DFT results

[r2SCAN molecular dynamics] ML MoS2:O (O in place of S, 8.6 per nm²), recoil ejection of MoO from the surface, 18.8 eV outward normal kick, whole MoO moiety with shared ligands, anchored by 3 Mo-S, 2 Mo-O and 2 O-Mo bonds, Mo 1.63 Å below the highest atom, 1.40 nm² cell, 0 K, 1 trajectory: MoO displacement along the outward normal at t = 9.37 fs = 0.520 Å, MoO displacement along the outward normal at t = 19.89 fs = 1.03 Å, MoO displacement along the outward normal at t = 30.86 fs = 1.52 Å, MoO displacement along the outward normal at t = 42.6 fs = 2.03 Å, MoO displacement along the outward normal at t = 55.1 fs = 2.54 Å, MoO displacement along the outward normal at t = 68.93 fs = 3.03 Å